Computed values

Crystal; Space group; System; Functional; Conductivity mass with 10¹⁹ electrons per cm³ at 600 K [mₑ]; Peak power factor with electrons at 600 K for 10 fs [μW/(cm K²)]; Peak power factor with electrons at 600 K for 10 fs along the best axis [μW/(cm K²)]; Conductivity mass with 10¹⁹ holes per cm³ at 600 K [mₑ]; Peak power factor with holes at 600 K for 10 fs [μW/(cm K²)]; Peak power factor with holes at 600 K for 10 fs along the best axis [μW/(cm K²)]
K2Pd3Se4; Fddd, no. 70; temperature: 600, doping: 19; r2SCAN with spin-orbit coupling; 0.94; 31.0; 42.9; 2.82; 14.6; 25.3
PbSnTe2; R-3m; temperature: 600, doping: 19; r2SCAN with spin-orbit coupling; 0.10; 46.3; 47.4; 0.10; 115.9; 118.7
spinel In2MgS4; -; temperature: 600, doping: 19; r2SCAN with spin-orbit coupling; 0.41; 22.3; 22.3; 2.61; 59.6; 59.6